Calculated properties

Calculations on YBiSc8Ga2N12 (#12) with r2SCAN+SOC yield a density of states within about 0.4 eV of the Fermi energy of 0.110 states/eV per atom. With DFT-PBEsol, we obtain for CaCo2O4 (#63) a density of states within about 0.4 eV of the Fermi energy of 0.741 states/eV per atom and an energy relative to the Pnma phase of 118.4 meV per atom. With DFT-r2SCAN, we obtain for Nb3P (#121) a density of states within about 0.4 eV of the Fermi energy of 0.782 states/eV per atom. With rSCAN, we obtain for W2Mo2SeTe7 (#6) a density of states within about 0.4 eV of the Fermi energy of 0.268 states/eV per atom.